When AgCl₃ [R3̄m] is calculated with PBEsol0, the V/N is 25.8 Å³ per atom.
We ran DFT-HSE06 on Mg₅SSeTe₃ [R3m] (uniaxial strain ε = +1.2% along [11̄00]) and found that its V/N is 29.9 Å³ per atom.
We ran PET-MAD-S 1.6 (machine-learned potential) on GaAlP2 [P3m1] (-1% biaxial strain in the (0001) plane) and found that its V/N is 20.1 Å³ per atom.
We ran DFT-PBEsol on MgSc₂Ni [P4/mmm] and found that its V/N is 19.2 Å³ per atom.
We ran DFT-r2SCAN on IrPtAg3Al5 [P4mm] and found that its V/N is 15.5 Å³ per atom.
When CoPt₃Ni₄ [Imm2] (biaxial ε∥ = -1%, (100) plane) is calculated with EAM (force field), the V/N is 12.0 Å³ per atom.
We ran PET-OMat-S+D3(BJ) (machine-learned potential) on Zr₂Sn₃S₆Se₄ [P3m1] and found that its V/N is 23.4 Å³ per atom.
We ran DFT-r2SCAN on SrAu₂BiF₈ [P1̄] and found that its V/N is 16.2 Å³ per atom.